Simulation summary

compound, space group, case, method, remark, distance between Si and its nearest neighbor O in the +3 charge state [Å], off-center displacement of Si (charge state +3) [Å], distance between Si and its nearest neighbor O in the +2 charge state [Å], off-center displacement of Si (charge state +2) [Å], distance between Si and its nearest neighbor O in the 0 charge state [Å], off-center displacement of Si (charge state 0) [Å]
ordered Mg0.5Zn0.5O, Pmc2_1, "Si-for-O substitution, an ordered alloy, on the 2a site with 2 Mg + 2 Zn neighbours at a mean 1.98 Å", DD-RSH-CAM, this charge state isn't settled, 1.66, 2.12, 1.68, 2.19, 1.69, 2.22